Computed values

r²SCAN+rVV10 run on Cs4PdP2Se8 (P21/c) finished: electric field gradient V_zz at P = 2.10 ×10²¹ V/m², asymmetry parameter of the electric field gradient at P = 0.85